{"compound": "NiCoMnSe3", "space_group": "P21/m", "method": "r2SCAN+rVV10", "second-order elastic constant C46 [GPa]": 13.0}
{"compound": "Zr3MnCo7Ir", "space_group": "R3m", "method": "r²SCAN", "number of 4d electrons per zirconium atom in filled states": 3.2, "centre of gravity of the occupied Zr 4d states with respect to the Fermi energy [eV]": -2.65, "number of 3d electrons per manganese atom in filled states": 5.5, "centre of gravity of the occupied Mn 3d states with respect to the Fermi energy [eV]": -2.96, "number of 3d electrons per cobalt atom in filled states": 7.8, "centre of gravity of the occupied Co 3d states with respect to the Fermi energy [eV]": -2.48}
{"compound": "Na2Mn2CrO6", "space_group": "C2", "method": "r2SCAN+U", "m_e* [m0]": 6.00}
{"compound": "anti-ReO3 Cu₃N", "method": "r²SCAN", "number of 3d electrons per copper atom in filled states": 9.6, "centroid of the occupied Cu 3d PDOS (E_VBM = 0) [eV]": -2.85, "number of 2p electrons per nitrogen atom in filled states": 4.6, "centroid of the occupied N 2p PDOS (E_VBM = 0) [eV]": -5.99}